Crystal, Space group, Case, Method, Result
Rb2RhF6, P-3m1, -, SevenNet-l3i5 (machine-learned potential), formation enthalpy -2.26 eV/atom
Ca9Bi3N2, P-3m1, "neutral Ca vacancy (13-fold site), 28-atom cell, from the pure elements", DFT (LDA), formation energy 1.01 eV